Calculated properties

[r2SCAN+rVV10] α-cristobalite SiO2(101) at a hydroxyl coverage of 4.9 nm⁻² (one OH per silanol Si), reaction O-H* + SiCl4 + pyridine → O-SiCl3* + pyridine·HCl (first ligand exchange), in-plane supercell area of 1.63 nm² (remark: this method missed its lab check on barriers): E(TS) − E(adsorbed reactants) = 0.66 eV, E(TS) − E(separated reactants) = -0.71 eV, backward activation energy from the adsorbed product complex = 1.41 eV, overall barrier for reaction and desorption, taken as the largest uphill energy difference from any earlier to any later state = 1.27 eV
[a mean-field microkinetic model on r2SCAN+rVV10//rev-vdW-DF2 (worse than guessing on published processes)] W deposition on an W(110) substrate by thermal ALD with sequential exposures to W(C6H6)2 and then H2O, doses: 10 Pa for 2 s then 100 Pa for 10 s, with 5 s purges (remark: this model missed its lab check; the model has no sink for the precursor's carbon, so any that stays limits growth; saturation is unsure, as dense layers rebuild the surface; no growth of W, with solid C favoured; that may be false, as this functional puts deposition too far uphill): net W GPC at 200 °C = 0.00 atoms/nm²
[DD-PBE0 on HSE06 geometries] c-silicon, Pt–S complex (Pt_Si–S_Si), charge -1, spin 1/2, about Cs symmetry, nucleus: Pt with 4 Si at 2.35 to 2.79 Å and 1 S at 2.40 Å, part of the defect and with the most spin (remark: transition-metal guests' couplings missed their lab check; this charge is never the stable one; the orbital term is left out, and may be large): b(¹⁹⁵Pt) (A_∥ = a_iso + 2b) = 239 MHz
[PBEsol on HSE06 geometries] m-zirconium dioxide, Ta–H complex (Ta_Zr–H_i), charge +1, spin 1/2, about C1 symmetry, nucleus: Zr with 7 O at 2.05 to 2.25 Å, 3.4 Å from the atom with the most spin (remark: not checked against measurements; this charge is never the stable one): ⁹¹Zr quadrupole coupling constant C_Q = -26.2 MHz
[r2SCAN+rVV10] single Co atom adsorbed on the Al(111) surface at a biaxial tensile strain of 1.5% (remark: not checked against measurements; the adatom is metastable, as it's lower once it enters or rearranges the surface; functionals disagree on its spin): adatom migration barrier for hopping in the most favourable direction = 0.152 eV
[optB88-vdW//rev-vdW-DF2] SiH2I2* ⟶ SiHI2* + H* on a 15.8 nm⁻² Si-precovered, Si-terminated PtSi(011) surface (b < a < c), in-plane cell area 1.58 nm² (remark: the same calculation in rev-vdW-DF2 missed its lab check on clean surfaces' barriers; the search may have missed a lower arrangement of the layer): forward activation barrier from the adsorbed reactant = 0.54 eV, transition-state energy relative to the gas-phase reactant = -0.19 eV
[DFT-HSE06] an N vacancy with added H near the interface of Si3N4 on the polar faces of GaN, 1.5 Å into the amorphous Si3N4 from interface 1, the Ga face, (0001), of GaN against Si3N4 (remark: one site in one model; the passivant doesn't stay bonded at the defect; the defect moves or rebonds away from this site): M_tot (spin) for charge state +1 = 1 Bohr magnetons, H–N bond length, the shortest bond of the H atom, in charge state +1 = 1.022 angstrom, intrinsic atomic orbital (IAO) partial charge of H in charge state +1 = 0.31 e, largest Hirshfeld atomic magnetic moment, on Ga, in charge state +1 = 0.44 Bohr magnetons
[ωB97M-V/SMD//B3LYP-D4 with 12 explicit outer waters] [Sc(C3H2O4)2(H2O)2]− in water, octahedral, singlet, ligand bound by 4 carboxyl O; ligand, in any protonation state: malonate: total charge on the outer waters from IAO population analysis = -0.13 e
[rev-vdW-DF2//r2SCAN+rVV10] Nb(110) surface, no adsorbates or surface termination groups, reaction WCl5 → WCl4* + Cl* (dissociative adsorption), A = 1.23 nm² per surface cell (remark: not checked against measurements): adsorption energy before reaction (negative if bound) = -7.14 eV
[LAK on r2SCAN geometries] amorphous Ga-Zn oxide (Ga:Zn = 5:1), O atom (bonded to 4 Ga at 1.85 to 2.18 Å), defect-free, quenched sample 4 (remark: such values missed their lab check; a learned potential made the glass): ¹⁷O quadrupole coupling C_Q (eQV_zz/h) = 4.03 MHz
[TASK on r2SCAN+rVV10 geometries] a shorted capacitor of wurtzite Al0.86Sc0.14N (0001) between WSi2(110) electrodes, 8 cation planes thick, ordered alloy with zigzag chains of the rarer cation, tetragonal WSi2 strained to fit the film, abrupt single-domain model (remark: the same calculation in HSE06 missed its lab check; the electrode is strained by up to 7.7%; an electrode reconstructed): electron barrier Φ_e at the interface with negative bound polarization charge = 2.01 eV, electron Schottky barrier height with polarization pointing toward the interface = 2.45 eV, hole barrier height for polarization directed away from the interface = 2.65 eV, p-type SBH (polarization into the interface) = 2.21 eV
[DFT-r2SCAN] amorphous InGaO_x (In/Ga = 1/2), Ga atom (bonded to 5 O; 3.54 Å from the defect) at an O vacancy (charge 0; the missing O was bonded to 3 Ga; nearest metals Ga at 1.6 Å, Ga at 1.7 Å, Ga at 2.3 Å, Ga at 2.9 Å and Ga at 3.1 Å) (remark: not checked against measurements; a learned potential made the glass; with the core hole its sign may differ): Ga 1s XPS binding energy shift (initial-state approximation) referenced to the mean of all Ga sites in the defect-free film = 0.03 eV, Ga 1s binding energy shift in the initial-state approximation, relative to the same atom without the defect = -0.07 eV